Formula	Symmetry	System	Method	Remark	Result	measured
Hf2Cu2GeSiBiSb	I212121	-	r2SCAN	-	average distance d_avg from Bi to the 8 nearest atoms 2.838 Å	-
In3Ga2As5(100) slab	C2	film 14.0 angstroms in thickness	PBEsol	-	electron affinity 3.71 eV	-
BaPbCl4	P4/mmm	Ba(Pb)⁰, pure-element reservoirs, 24-atom supercell	BLYP	-	defect formation enthalpy ΔHf -4.55 eV	-
PtPd4Ni4	I4/mmm	-	PBEsol	-	mean density of states in a window of roughly ±0.2 eV centred on EF 1.555 states/eV per atom; spin polarization P close to the Fermi level -71.51 %; Hill shear modulus 80.47 GPa; Young's modulus E in the Hill approximation 214.8 GPa; c11 335.4 GPa; c12 137.6 GPa	-
ZnO	I4/m	-	SevenNet-l3i5 (machine-learned potential)	-	heat of formation -1.35 eV per atom	ZnO (zincite, P63mc): formation enthalpy = -348.3 kJ/mol (298 K)
Y4Au6SiGe	Fmm2	-	SOGGA	doubtful: it includes the strain energy of another functional's geometry	heat of formation -0.82 eV per atom	-
Cu3Au-type TiPt3	-	-	mTASK	-	mean density of states in a window of roughly ±0.2 eV centred on EF 0.295 states/eV per atom; average Fermi velocity 3.209 10⁵ m/s	-
MgZn5S4Se2	Cm	Cu(Zn) (site 4 of 5), substituted fraction x = 1/10	HSE06	doubtful: it includes the strain energy of another functional's geometry	ΔE_sub 2.11 eV	-
Ba2Ag3GaAl4	P-4m2	-	HISS	-	mean density of states in a window of roughly ±0.4 eV centred on EF 0.469 states/eV per atom; Hill shear modulus 23.99 GPa; Young's modulus E in the Hill approximation 62.65 GPa; c11 96.96 GPa; c12 22.60 GPa; c13 44.06 GPa	-
La6IrP2Se3	P-1	-	vdW-DF-cx	-	mean density of states in a window of roughly ±0.4 eV centred on EF 0.541 states/eV per atom	-
Zr4V3N7	R3m	S(N) (site 7 of 7), doped with 4.76% sulfur	r²SCAN+rVV10	doubtful: the run may have ended in a false, metastable or unconverged electronic or spin state	spin polarization P close to the Fermi level 41.02 %	-
Al3P2As	P3m1	Se substituting for As, 1 in 4	r2SCAN	-	lattice parameter a 3.918 Å; cell length c 9.545 Å; average distance from the dopant site to its 4 nearest neighbors 2.524 Å; atomic volume change ΔΩ/Ω0 -0.464 %	-
IrRh8	I4/mmm	-	PBEsol	-	volume per atom 13.6 Å^3/atom	-
KScSe2	P-3m1	(11-20) surface, 13.7 Å film	WC	doubtful: it includes the strain energy of another functional's geometry	E_surf 0.52 J m-2	-
Y2Ge3	Immm	V(Y)⁰, simulation box of 25 atoms	PBEsol	-	mean density of states in a window of roughly ±0.4 eV centred on EF 0.437 states/eV per atom	-
VFeGa	-	(110) film, about 10 Å thick, with Al for the outermost Ga	PBEsol+DMFT	-	maximum dynamically screened moment of a d shell in the paramagnetic state 0.563 μ_B; largest instantaneous d-shell magnetic moment 1.931 μ_B; quasiparticle mass enhancement 1.546	-